Computed values

zincblende HgSe, (110) surface, thickness t = 15.5 Å by HSE06+D3(BJ) => theoretical band gap 0.7 eV; vs experiment: bulk HgSe (F-43m): band gap 0.0 eV (zero-gap material)
MoAl2 (Cmmm), Ga substituting for Al (site 2 of 3), 1 in 36 by r2SCAN => substitution energy 0.3 eV
WTa3N4 (Imm2), (100) surface, thickness t = 7.3 Å by r2SCAN => mean distance to the nearest neighbour 2.128 Å, distance between the film's outermost nuclei 5.728 Å, shortest distance between two atoms 2.039 Å
β-FeB (Pnma), (001) surface, thickness t = 8.0 Å by PBE => work function 4.7 eV; vs experiment: FeB (Pnma): work function 3.6 eV
SnSiO4 (Cmmm), Bi substituting for Sn, under +1% of biaxial strain in the (001) plane ({001} on the underlying tetragonal axes), 1 in 4 by vdW-DF-cx (remark: doubtful) => net spin moment of the cell 0.236 μB, largest spin moment on one atom 0.048 μB
ZrN (P63/mmc), neutral Zr vacancy, under +0.8% of biaxial strain in the (0001) plane, 36-atom cell by PBEsol => density of states within about 0.4 eV of the Fermi level 0.275 states/eV per atom
Sc2AgNaTe4 (P4/mmm) by r2SCAN => lattice constant a 6.001 Å, lattice constant c 5.917 Å
AgCoAs4 (R-3m), (11-20) surface, thickness t = 4.2 Å by PBE => work function 4.8 eV